crystal; space group; system; functional; result
Ca2NiSn6; Amm2; (100) surface, ending in half a plane of Ca2Sn2 over NiSn4; r2SCAN meta-GGA; "surface energy averaged over both terminations 0.82 J m-2; directionally averaged mean tensile surface stress f 0.6 N/m"
cubic GaSb(311) surface; -; Ga termination above Sb and, on the other side, Sb termination above Ga; r2SCAN+rVV10; "surface energy averaged over both terminations 0.77 J m-2; directionally averaged mean tensile surface stress f 0.5 N/m"
Mn5Sn7(101) surface; I4mm; 2 Sn termination above Sn and, on the other side, Mn termination above Sn; r2SCAN meta-GGA; "surface energy averaged over both terminations 0.73 J m-2; directionally averaged mean tensile surface stress f 0.9 N/m"
CsCl-type ScPt(111) surface; -; Sc termination above Pt and, on the other side, Pt termination above Sc; r2SCAN meta-GGA; "surface energy averaged over both terminations 1.50 J m-2; directionally averaged mean tensile surface stress f 2.0 N/m"
Cu2O(110) surface; Imma; a half layer of O termination above 2 Cu; r2SCAN meta-GGA; "surface energy averaged over both terminations 0.82 J m-2; directionally averaged mean tensile surface stress f 0.1 N/m"
Ba3Ga2Al3(10-11) surface; P63/mmc; Al termination above Ba and, on the other side, Ba termination above Ga; r2SCAN meta-GGA; "surface energy averaged over both terminations 0.64 J m-2; directionally averaged mean tensile surface stress f 0.2 N/m"
CuRuF7(101) surface; Imma; 2 F termination above 2 F and 2 F and, on the other side, F termination above Cu; r2SCAN meta-GGA; "surface energy averaged over both terminations 0.33 J m-2; energy of occupied surface states above the valence band maximum 0.15 eV; depth of empty surface states below the conduction band minimum 0.30 eV; directionally averaged mean tensile surface stress f 0.3 N/m"
CaCuIn2(001) surface; Cmcm; a half layer of In termination above In and, on the other side, a half layer of In termination above CaCu; r2SCAN meta-GGA; "surface energy averaged over both terminations 1.05 J m-2; directionally averaged mean tensile surface stress f 1.1 N/m"
Mg3Te2Se(010) surface; Cc; Mg termination above Te and, on the other side, MgTeSe termination above Mg; r2SCAN+rVV10; "surface energy averaged over both terminations 0.51 J m-2; energy of occupied surface states above the valence band maximum 0.11 eV; directionally averaged mean tensile surface stress f 0.2 N/m"
T2-Mo5SiB2(110) surface; -; a half layer of Mo termination above Mo2Si2 and, on the other side, a half layer of Mo termination above B; r2SCAN meta-GGA; "surface energy averaged over both terminations 3.10 J m-2; directionally averaged mean tensile surface stress f 3.2 N/m"
Hf6Co16Si7; Fm-3m; (111) surface, ending in 3 Si over Co and, on the other side, ending in Co over 3 Co; r2SCAN meta-GGA; "surface energy averaged over both terminations 2.55 J m-2; directionally averaged mean tensile surface stress f 1.6 N/m"
SrScSi4N7(10-11) surface; P63mc; N termination above SrN (out of SrSiN) and Si and, on the other side, Si (out of SrSiN) termination above 3 N; r2SCAN meta-GGA; "surface energy averaged over both terminations 2.40 J m-2; directionally averaged mean tensile surface stress f 0.3 N/m"
Y3Mg3PtZn2(0001) surface; P-62m; Mg3Zn2 termination above Y3Pt and, on the other side, Y3Pt termination above Mg3Zn2; r2SCAN meta-GGA; "surface energy averaged over both terminations 1.13 J m-2; directionally averaged mean tensile surface stress f 1.0 N/m"
L21 ScAg2In(100) surface; -; 2 Ag termination above ScIn and, on the other side, ScIn termination above 2 Ag; r2SCAN meta-GGA; "surface energy averaged over both terminations 1.29 J m-2; directionally averaged mean tensile surface stress f 2.1 N/m"
L21 YCu2In(111) surface; -; Cu termination above In and, on the other side, Y termination above Cu; r2SCAN meta-GGA; "surface energy averaged over both terminations 1.33 J m-2; directionally averaged mean tensile surface stress f 3.0 N/m"
LaNi2Ge2(001) surface; I4/mmm; La termination above Ge and, on the other side, Ge termination above 2 Ni; r2SCAN meta-GGA; "surface energy averaged over both terminations 1.30 J m-2; directionally averaged mean tensile surface stress f 0.4 N/m"
Pt2CuIn(001) surface; P4/mmm; CuIn termination above 2 Pt and, on the other side, 2 Pt termination above CuIn; r2SCAN meta-GGA; "surface energy averaged over both terminations 1.79 J m-2; directionally averaged mean tensile surface stress f 2.2 N/m"
BaAs3(110) surface; C2/m; a half layer of As termination above As and, on the other side, a half layer of As termination above Ba; r2SCAN+rVV10; "surface energy averaged over both terminations 0.72 J m-2; directionally averaged mean tensile surface stress f 0.9 N/m"
Fe7Co(001) surface; C2/m; Fe termination above Fe, Fe, Fe and Co and, on the other side, Fe termination above Fe, Fe and Co; r2SCAN meta-GGA; "surface energy averaged over both terminations 2.63 J m-2; directionally averaged mean tensile surface stress f 3.1 N/m"
CaMg3(CO3)4(10-11) surface; R32; O termination above O and Mg and, on the other side, O termination above O and C; r2SCAN meta-GGA; "surface energy averaged over both terminations 0.59 J m-2; energy of occupied surface states above the valence band maximum 0.49 eV; directionally averaged mean tensile surface stress f 1.5 N/m"
TiNb3B4(100) surface; Pmm2; Nb2B2 termination above TiNbB2 and, on the other side, TiNbB2 termination above Nb2B2; r2SCAN meta-GGA; "surface energy averaged over both terminations 3.26 J m-2; directionally averaged mean tensile surface stress f 3.6 N/m"
Rh3ZnIn3(10-11) surface; R-3m; Rh2ZnIn termination above RhIn2 and, on the other side, RhIn2 termination above Rh2ZnIn; r2SCAN meta-GGA; "surface energy averaged over both terminations 1.18 J m-2; directionally averaged mean tensile surface stress f 2.7 N/m"
Sr2Ir2GaGe(001) surface; P4mm; Sr termination above Ga and, on the other side, Sr termination above Ge; r2SCAN meta-GGA; "surface energy averaged over both terminations 0.32 J m-2; directionally averaged mean tensile surface stress f 0.7 N/m"
orthorhombic PbZrO3(001) surface; -; Pb2O2 termination above 2 O and, on the other side, 2 O termination above 2 Zr; r2SCAN meta-GGA; "surface energy averaged over both terminations 0.83 J m-2; depth of empty surface states below the conduction band minimum 0.20 eV; directionally averaged mean tensile surface stress f 1.8 N/m"